PdSnS4 [P-1] by r2SCAN+D3(BJ) => bulk modulus 46 GPa